Calculated properties

r²SCAN + spin-orbit coupling predicts that hole transport in calcium oxalate (Pmna) (remark: The holes are so heavy that they may hop rather than move in bands, which the calculation assumes) has a thermoelectric power (TEP) at 300 K with doping of 1e+18 per cubic centimetre of 744 μV/K, a thermoelectric power (TEP) at 300 K with doping of 1e+19 per cubic centimetre of 545 μV/K, a thermoelectric power (TEP) at 300 K with doping of 1e+20 per cubic centimetre of 347 μV/K and a thermoelectric power (TEP) at 300 K with doping of 1e+21 per cubic centimetre of 149 μV/K.